[transition-state theory on optB88-vdW//r²SCAN+rVV10 (no better than guessing on published processes)] bare Ru(0001) versus amorphous SiO2 with 4.1 OH per nm², initial uptake of RuO4 after the inhibitor C6H6 (100 Pa; a layer with a one-molecule gap in each cell wherever it stays), precursor at 10 Pa (remark: r2SCAN+rVV10 missed its lab check on sticking probabilities; first steps on ideal surfaces, not a film's selectivity; one patch of a glass that a learned potential made; the limits are for a further step that takes 1 s or no time; the slab has a lower form; this approach missed its lab check on selectivity; uptake on Ru(0001) may be too high): lower bound on the uptake rate on Ru(0001) relative to that on SiO2 at 150 °C, as log10 = 10.1, upper limit of the log10 uptake-rate ratio Ru(0001)/SiO2 at 150 °C = 22.2